Q: What does LDA give for the (100) surface of Cd4AsSe2I (space group I-42m) (6.2 Å film)?
A: The computed band gap is 1.60 eV.

Q: What does PET-MAD-S 1.6 (machine-learned potential) give for a (11-20)-oriented AuAg surface (space group P-6m2, hexagonal) (film 4.3 angstroms in thickness)?
A: The surface energy is 1.06 J/m².

Q: What does r2SCAN give for a (010)-oriented Ca3YHf2As6 surface (space group C2/m, monoclinic) (film 11.9 angstroms in thickness)?
A: The mean distance to the nearest neighbour is 2.716 Å, the distance between the film's outermost nuclei is 10.55 Å and the shortest distance between two atoms is 2.555 Å.

Task: estimate the HSE06 result for an Au-for-Si substitution (next to 6 Co and 3 Ti) in TiCoSi (space group P-62m, hexagonal) (x_Au = 11.1%) (remark: doubtful: the average over energy may be far from the value at the Fermi level itself, and can even change the other way).
Answer: density of states within about 0.4 eV of the Fermi level 0.351 states/eV per atom